With DFT-r2SCAN, we obtain for Sr2Sb2O5 (space group Pnma) a distance to the next valence band of 0.00 eV.